DFT results

| Formula | System | Theory | Remark | Spacing of the (q/q−1) and (q+1/q) charge transition levels, U_eff = ε(q/q−1) − ε(q+1/q), at q = +1 [eV] |
|---|---|---|---|---|
| interstitial C near the interface of nitrided SiO2 on the polar faces of 4H-SiC | 5.6 Å into the amorphous SiO2 from interface 2, the C face, (000-1), of 4H-SiC against nitrided SiO2, bonded to 2 O + 1 Si at charge +2, bonded to 1 O + 2 Si at charge -2 | TASK | one site in one model; includes a wider rearrangement of the stack; not converged with the cell's size; the same calculation in HSE06 missed its lab check | -1.48 |